First-principles data

According to r²SCAN+D3(BJ)-ATM+SOC, a VNb2C2(001) slab (C2/m) (11.0 Å thick film) has a surface energy of 3.00 J/m2.
At the HSE level, a Zn3YCa2(110) slab (P4/mmm) (7.6 Å thick film) (remark: doubtful: it includes the strain energy of another functional's geometry) shows a surface energy of 0.86 J/m2.
According to HSE, a ZnAg2La6(11-20) slab (P-3m1) (10.9 Å thick film) has a density of states within about 0.2 eV of the Fermi energy of 0.899 states/eV per atom.
At the GGA-PBEsol level, niobium on the tantalum site (NbTa) in AlMoTaTi (P4mm) (1 in every 8 substituted) shows a density of states within about 0.4 eV of the Fermi energy of 0.562 states/eV per atom.
At the GAM level, a ZnIrTaMg(110) slab (F-43m) (4.4 Å thick film) shows a calculated band gap of 0.00 eV.
At the DFT-LDA level, Ni2NbSi2 (I4/mmm) (remark: doubtful: it includes the strain energy of another functional's geometry) shows a heat of formation of -0.66 eV/atom.
According to HSE, C substituting for N (4-fold site) in LaZrTaN3 (P21/m) (1 in 12) has a substitution energy E_sub of 2.22 eV.
According to GGA-PBEsol, a neutral Sb vacancy (site 4 of 5) in In2Al6As3Sb5 (R3m) (48-atom cell) has a calculated gap between the highest occupied and lowest unoccupied levels of 0.000 eV.
According to HSE03, a Pt6Y2P(0001) slab (R-3m) (11.3 Å thick film) has a density of states within about 0.2 eV of the Fermi energy of 0.181 states/eV per atom.
At the HSE level, an AuPtRhTi(100) slab (I-4m2) (7.9 Å thick film) shows a density of states within about 0.2 eV of the Fermi energy of 0.399 states/eV per atom.
According to r²SCAN, a neutral F interstitial in Mg2Zn2S3Te (P3m1) (32-atom cell) has a greatest distance moved by any host atom of 0.379 angstrom.
According to HSE, ScInN2 (Pmc21) has a cell volume per atom of 14.8 Å3/atom.
At the GGA-PBEsol level, Zn2CaRb2S4 (C2/m) shows a VRH shear modulus G of 19.85 GPa, a Young's modulus (Voigt–Reuss–Hill average) of 49.49 GPa, a max. Γ phonon freq. (computed cell) of 324.2 1/cm, a Poisson's ratio (Voigt–Reuss–Hill average) of 0.246, a longitudinal wave velocity of the polycrystalline aggregate of 4.061 km s⁻¹ and a shear sound speed (polycrystalline) of 2.356 km s⁻¹.
At the DFT-LDA level, a neutral vacant selenium site (VSe) (next to 1 Cd and 3 Zn) in Zn4CdSe2Te3 (Cm) (30-atom simulation cell) shows a calculated widest band gap in the vicinity of the Fermi level of 1.202 eV and a calculated gap between the highest occupied and lowest unoccupied levels of 1.202 eV.
According to HSE, a fluorite-type radium difluoride(110) slab (11.2 Å thick film) has an electron affinity (EA) of 0.66 eV.
According to GGA-PBEsol, magnesium on the sodium site (MgNa) (6-fold site) in Na3Fr2I5 (C2/m) (1 in every 9 substituted) (remark: doubtful: the moment doesn't fit the electron count, so bands are partly filled on this k-mesh) has a calculated widest band gap in the vicinity of the Fermi level of 2.796 eV and a calculated gap between the highest occupied and lowest unoccupied levels of 0.000 eV.
According to HSE, the (010) surface of TiIrO4 (Pmn21) (9.1 Å film) has a density of states within about 0.2 eV of the Fermi energy of 0.275 states/eV per atom.
At the r²SCAN level, a slab model of the (100) surface of CuAgW (approx. thickness 11 Å, Au instead of the outermost Ag) shows a density of states within about 0.2 eV of the Fermi energy of 0.584 states/eV per atom.
At the HSEsol+SOC level, a (001) film of CuBiO3 (about 13 Å thick (on the ordered crystal's own axes), with P for the outermost Bi) shows a calculated band gap of 0.93 eV.
According to GGA-PBEsol, a copper substitutional (CuSn) in alpha-elemental tin (Fd-3m) (1 in every 32 substituted) (remark: doubtful) has a substitution energy E_sub of 1.24 eV.
At the MACE-MPA-0+D3(BJ) (machine-learned potential) level, a neutral antimony-on-gallium antisite (SbGa) (site 5 of 8) in Ga8PAs4Sb3 (Cm) (32-atom simulation cell, with respect to the elemental phases) shows a formation energy E_f of 1.35 eV.
At the GGA-PBEsol level, a Bi2Pt2HfMg(110) slab (I-42d) (4.6 Å thick film) shows a surface energy of 1.04 J/m2.
At the r²SCAN level, a neutral chromium-on-vanadium antisite (Cr_V) in MnCrVTi (F-43m) (32-atom simulation cell) shows an average outward displacement of the defect's nearest neighbors of -0.029 angstrom and a greatest distance moved by any host atom of 0.039 angstrom.
At the r²SCAN+rVV10 level, platinum on the palladium site (PtPd) in PdTiTe4 (P-3m1) (1 in every 4 substituted) shows a length of lattice vector a of 3.933 angstrom, a c lattice constant of 11.89 angstrom, a mean dopant-site bond length (CN = 6) of 2.668 angstrom and a ΔV/V (per-atom volumes) of 0.182 %.